DFT results

Q: What does r²SCAN+rVV10 give for the reaction HfCl4 → HfCl3* + Cl* at a full inhibitor layer of aniline (bound by aniline + OH* → C6H6N* + H2O; 4.2 per nm²), less one molecule per cell, on Cu native-oxide surrogate, Cu2O(100) with 5.6 bridging OH per square nanometer (1.43 nm² of surface per supercell)?
A: The d_TS(Hf–O), reacting atoms is 2.00 Å, the d_TS(Cl–Cu), reacting atoms is 2.45 Å, the d_TS(Hf–Cl), reacting atoms is 2.63 Å and the d_TS(O–Cu), reacting atoms is 2.24 Å.

Q: What does r²SCAN+rVV10 give for the reaction [C3H9O3Si]* + HfCp(NMe2)3 → NMe2* + [C3H9O3Si]Hf(C5H5)(NMe2)2* (HfCp(NMe2)3 = (cyclopentadienyl)tris(dimethylamido)hafnium) at a full inhibitor layer of trimethoxy(phenyl)silane (bound by SiPh(OMe)3 → SiC9H13O3* + ½ H2; 1.3 per nm²) on clean W(110) (1.48 nm² of surface per supercell)?
A: The d_TS(Hf–O), reacting atoms is 2.30 Å, the d_TS(Hf–N), reacting atoms is 2.44 Å and the d_TS(N–W), reacting atoms is 2.81 Å.

Q: What does r²SCAN+rVV10 give for the reaction [C2H3O2]* + HfCl4 → Cl* + [C2H3O2]HfCl3 at a full inhibitor layer of acetic acid (bound by AcOH + OH* → C2H3O2* + H2O; 3.4 per nm²) on amorphous WO3 with 4.1 OH per nm² (a model of tungsten's native oxide) (1.46 nm² cell) (remark: an unconfirmed saddle; one patch of a glass that a learned potential made)?
A: The d_TS(Hf–O), reacting atoms is 2.36 Å, the d_TS(Cl–W), reacting atoms is 3.31 Å, the d_TS(Hf–Cl), reacting atoms is 2.44 Å and the d_TS(O–W), reacting atoms is 2.08 Å.

Q: What does r²SCAN+rVV10 give for the reaction [C2H3O2]* + Hf(NMe2)4 → NMe2* + [C2H3O2]Hf(NMe2)3 (Hf(NMe2)4 = tetrakis(dimethylamido)hafnium) at a full inhibitor layer of acetic acid (bound by AcOH + NH2* → C2H3O2* + NH3; 4.3 per nm²) on NH2/NH-terminated amorphous Si3N4 (4.3 NH2/nm², 4.3 NH/nm²) (1.16 nm² of surface per supercell) (remark: an unconfirmed saddle; one patch of a glass that a learned potential made; the slab has a lower form)?
A: The d_TS(Hf–O), reacting atoms is 3.68 Å, the d_TS(N–Si), reacting atoms is 2.91 Å, the d_TS(Hf–N), reacting atoms is 2.17 Å and the d_TS(O–Si), reacting atoms is 1.79 Å.

Task: estimate the r²SCAN+rVV10 result for the reaction [C4H7O]* + Hf(MeCp)2Me(OMe) → Me* + [C4H7O]Hf(MeCp)2(OMe)* (Hf(MeCp)2Me(OMe) = methoxo(methyl)bis(methylcyclopentadienyl)hafnium) at a full inhibitor layer of butanal (bound by butanal → C4H7O* + ½ H2; 3.8 per nm²), less one molecule per cell, on bare Ru(0001) (1.57 nm² cell) (remark: an unconfirmed saddle).
Answer: d_TS(Hf–O), reacting atoms 3.06 Å, d_TS(Hf–C), reacting atoms 2.57 Å, d_TS(C–Ru), reacting atoms 3.24 Å and d_TS(O–Ru), reacting atoms 2.10 Å

Q: What does r²SCAN+rVV10 give for the reaction [C2H3O2]* + Hf(NMe2)4 → NMe2* + [C2H3O2]Hf(NMe2)3* (Hf(NMe2)4 = tetrakis(dimethylamido)hafnium) at a full inhibitor layer of acetic acid (bound by AcOH + OH* → C2H3O2* + H2O; 4.1 per nm²) on non-crystalline TiO2 with 4.1 surface OH groups per square nanometer (1.46 nm² of surface per supercell) (remark: an unconfirmed saddle; one patch of a glass that a learned potential made)?
A: The d_TS(Hf–O), reacting atoms is 2.92 Å, the d_TS(N–Ti), reacting atoms is 2.92 Å, the d_TS(Hf–N), reacting atoms is 2.11 Å and the d_TS(O–Ti), reacting atoms is 2.17 Å.

Q: What does r²SCAN+rVV10 give for the reaction [C2H3O2]* + HfCp2Me2 → Me* + [C2H3O2]Hf(C5H5)2Me (HfCp2Me2 = bis(cyclopentadienyl)dimethylhafnium) at a full inhibitor layer of acetic acid (bound by AcOH + OH* → C2H3O2* + H2O; 3.4 per nm²) on non-crystalline SiO2 with 4.1 surface OH groups per square nanometer (1.45 nm² of surface per supercell) (remark: an unconfirmed saddle; one patch of a glass that a learned potential made; the slab has a lower form)?
A: The d_TS(Hf–O), reacting atoms is 4.66 Å, the d_TS(C–Si), reacting atoms is 2.24 Å, the d_TS(Hf–C), reacting atoms is 2.30 Å and the d_TS(O–Si), reacting atoms is 1.72 Å.

Task: estimate the r²SCAN+rVV10 result for the reaction [C2H3O2]* + Hf(NMe2)4 → NMe2* + [C2H3O2]Hf(NMe2)3* (Hf(NMe2)4 = tetrakis(dimethylamido)hafnium) at a full inhibitor layer of acetic acid (bound by AcOH → C2H3O2* + ½ H2; 6.7 per nm²), less one molecule per cell, on clean Cu(111) (1.48 nm² of surface per supercell).
Answer: d_TS(Hf–O), reacting atoms 2.14 Å, d_TS(Hf–N), reacting atoms 3.08 Å and d_TS(N–Cu), reacting atoms 1.97 Å

Task: estimate the r²SCAN+rVV10 result for the reaction [C2H5O]* + HfCl4 → Cl* + [C2H5O]HfCl3 at a full inhibitor layer of ethanol (bound by EtOH → C2H5O* + H*; 5.1 per nm²) on bare C54-TiSi2(001) (1.57 nm² cell) (remark: the slab has a lower form).
Answer: d_TS(Hf–O), reacting atoms 2.14 Å, d_TS(Hf–Cl), reacting atoms 3.01 Å and d_TS(Cl–Si), reacting atoms 2.19 Å

Task: estimate the r²SCAN+rVV10 result for the reaction [C5H9O2]* + Hf(NMe2)4 → NMe2* + [C5H9O2]Hf(NMe2)3* (Hf(NMe2)4 = tetrakis(dimethylamido)hafnium) at a full inhibitor layer of pivalic acid (bound by tBuCOOH + OH* → C5H9O2* + H2O; 3.3 per nm²) on non-crystalline HfO2 with 6.7 surface OH groups per square nanometer (1.19 nm² of surface per supercell) (remark: an unconfirmed saddle; one patch of a glass that a learned potential made).
Answer: transition-state Hf-O distance of the reacting pairs, shorter of the two 2.13 Å, longer reacting Hf-O distance at the transition state 3.64 Å, transition-state N-Hf distance of the reacting pairs, shorter of the two 2.24 Å and longer reacting N-Hf distance at the transition state 2.87 Å

Task: estimate the r²SCAN+rVV10 result for the reaction [C4H7O]* + Hf(NMe2)4 → NMe2* + [C4H7O]Hf(NMe2)3* (Hf(NMe2)4 = tetrakis(dimethylamido)hafnium) at a full inhibitor layer of butanal (bound by butanal → C4H7O* + ½ H2; 5.6 per nm²), less one molecule per cell, on clean (100) surface of TiN (1.78 nm² of surface per supercell) (remark: an unconfirmed saddle).
Answer: d_TS(Hf–O), reacting atoms 3.06 Å, d_TS(N–Ti), reacting atoms 3.33 Å and d_TS(Hf–N), reacting atoms 2.16 Å